Simulation summary

bare β-Si3N4(0001), C atom (in C3H7O; bonded to 3 H and C; one of 2 alike) of reacted AlMe2(OiPr) (split into Al (on N), 2 × CH3 (on Si) and C3H7O (on Si)), coverage 0.67 per nm²; r²SCAN on r²SCAN+rVV10 geometries (remark: the surface is metastable, as it has a lower form; other products may be lower); Bader charge of C (ground state) 0.01 e; Bader charge of C (with the core hole, counting its charge) -1.13 e; adsorbate's gain of Bader electrons with the core hole (which overstates the charge transfer) 0.11; range of the initial-state C 1s shifts over the like atoms (highest less lowest) 0.32 eV